Simulation summary

* amorphous In-Ga oxide (In:Ga = 3:1), In atom (bonded to 6 O; 2.77 Å from the defect) at interstitial H (charge -1; as a hydroxyl; nearest metals Ga at 2.3 Å, In at 2.6 Å, In at 2.8 Å, Ga at 3.0 Å and In at 3.3 Å): HSE06 on r2SCAN geometries (remark: such values missed their lab check, which had only other elements; a learned potential made the glass; the structure isn't a minimum in HSE06; it may ionize in a larger cell; metals trap two of the electrons, and in HSE06 such forms are almost never as stable as charge +1; includes a lasting rearrangement of the glass) QCC C_Q for In-115 -194 MHz
* amorphous In-Zn-O with In:Zn = 5:1, In atom (bonded to 5 O; to 6 O without the defect; 2.44 Å from the defect) at an O vacancy (charge 0; the missing O was bonded to 3 In; nearest metals In at 2.3 Å, In at 2.3 Å, In at 2.4 Å, In at 2.8 Å and In at 3.2 Å): DFT (r2SCAN) (remark: such values missed their lab check, which had only other elements; a learned potential made the glass) QCC C_Q for In-115 234 MHz, asymmetry parameter of the nuclear quadrupole interaction 0.41
* amorphous In-Ga-O with In:Ga = 2:1, In atom (bonded to 5 O; 3.54 Å from the defect) at an O vacancy holding one H (charge +1; as H on metal; the missing O was bonded to 2 In and 1 Ga; nearest metals Ga at 1.9 Å, In at 2.1 Å, In at 2.2 Å, In at 3.4 Å and In at 3.6 Å): HSE06 on r2SCAN geometries (remark: such values missed their lab check, which had only other elements; a learned potential made the glass) QCC C_Q for In-115 -182 MHz
* amorphous In-Zn-O with In:Zn = 2:1, In atom (bonded to 5 O; 2.66 Å from the defect) at interstitial H (charge +1; as a hydroxyl; nearest metals Zn at 2.3 Å, In at 2.6 Å, In at 2.7 Å, In at 2.8 Å and In at 3.0 Å): HSE06 on r2SCAN geometries (remark: such values missed their lab check, which had only other elements; a learned potential made the glass; the sign means little, as η is near 1) QCC C_Q for In-115 221 MHz
* amorphous phase of In-Ga-Zn-O with 3:2:1 cation stoichiometry, In atom (bonded to 6 O; 2.60 Å from the defect) at interstitial H (charge -1; as a hydroxyl; nearest metals In at 2.6 Å, Zn at 2.6 Å, In at 2.7 Å, Ga at 2.8 Å and Ga at 3.0 Å): LAK on r2SCAN geometries (remark: such values missed their lab check, which had only other elements; a learned potential made the glass; it may ionize in a larger cell; metals trap two of the electrons, and in HSE06 such forms are almost never as stable as charge +1) QCC C_Q for In-115 195 MHz
* amorphous In-Ga-Zn oxide (In:Ga:Zn = 3:1:1), In atom (bonded to 6 O; 2.68 Å from the defect) at an O vacancy holding two H (charge +2; as one H on metal and a hydroxyl; the missing O was bonded to 4 In; nearest metals In at 2.1 Å, In at 2.5 Å, In at 2.6 Å, In at 3.1 Å and In at 3.7 Å): HSE06 on r2SCAN geometries (remark: such values missed their lab check, which had only other elements; a learned potential made the glass) QCC C_Q for In-115 177 MHz
* amorphous phase of In-Ga-Zn-O with 10:1:1 cation stoichiometry, In atom (bonded to 6 O at 2.09 to 2.49 Å), sample 6, generated by quenching, no defect introduced: DFT (r2SCAN) (remark: such values missed their lab check, which had only other elements; a learned potential made the glass) QCC C_Q for In-115 256 MHz, asymmetry parameter of the nuclear quadrupole interaction 0.33